DFT (PBE) gives Zr_Hf in HfTa2NbN4 (space group No. 187) (1/4 substitution) an average DOS within approximately ±0.4 eV of the Fermi level of 0.234 states/eV per atom.
vdW-DF predicts that N substituting for C (site 1 of 2) in HfMoC (space group P31m) (1 in 9) has an average DOS within approximately ±0.4 eV of the Fermi level of 0.488 states/eV per atom.
r2SCAN+D3(BJ)-ATM predicts that TiNbGeSi3 (space group No. 21) has an average DOS within approximately ±0.4 eV of the Fermi level of 0.270 states/eV per atom.
r2SCAN+rVV10 gives Bi_Si (site 1 of 5) in GeSi5C5Sn (space group No. 156) (1/20 substitution) an average DOS within approximately ±0.4 eV of the Fermi level of 0.139 states/eV per atom.
PBE+D3(BJ) gives As_S (site 4 of 6) in PdTiMoS6 (space group No. 8) (1/18 substitution) an average DOS within approximately ±0.4 eV of the Fermi level of 0.283 states/eV per atom.
DFT-LDA gives P_O (3-fold site) in orthorhombic SrCuO2 (x_P = 12.5%) an average DOS within approximately ±0.4 eV of the Fermi level of 0.253 states/eV per atom.
DFT-LDA predicts that a neutral Se vacancy (site 1 of 4) in 4H-NbSe2 (space group P-6m2) (36-atom cell) (remark: doubtful) has an average DOS within approximately ±0.4 eV of the Fermi level of 0.683 states/eV per atom.
DFT-LDA predicts that neutral V_N in Nb2CN (space group No. 166) (cell size N_atoms = 28) has an average DOS within approximately ±0.4 eV of the Fermi level of 0.339 states/eV per atom.
DFT (r2SCAN) predicts that As_Sn (site 1 of 2) in Pd3Ag2CuSn2 (space group No. 25) (x_As = 12.5%) has an average DOS within approximately ±0.4 eV of the Fermi level of 0.371 states/eV per atom.
MS2 predicts that NbTi3Si2Ge2 (space group No. 47) has an average DOS within approximately ±0.4 eV of the Fermi level of 0.549 states/eV per atom.
DFT (r2SCAN) predicts that MoAl5 (space group C2/c) has an average DOS within approximately ±0.4 eV of the Fermi level of 0.234 states/eV per atom.
DFT (PBEsol) gives ordered Ti2In0.5Al0.5C (space group No. 187) an average DOS within approximately ±0.4 eV of the Fermi level of 0.392 states/eV per atom.
DFT (PBEsol) predicts that a neutral Pt interstitial in Pt (space group Fm-3m) (27-atom cell) has an average DOS within approximately ±0.4 eV of the Fermi level of 1.365 states/eV per atom.
DFT (PBEsol) gives O_N (site 1 of 2) in Ga3N2As (space group No. 156) (1/8 substitution) an average DOS within approximately ±0.4 eV of the Fermi level of 0.174 states/eV per atom.
DFT (r2SCAN) predicts that Zr_Hf (site 1 of 2) in Hf2TiIrSi4 (space group No. 6) (x_Zr = 25%) has an average DOS within approximately ±0.4 eV of the Fermi level of 0.437 states/eV per atom.
DFT (PBEsol) gives ZrSiO (space group No. 129) an average DOS within approximately ±0.4 eV of the Fermi level of 0.201 states/eV per atom.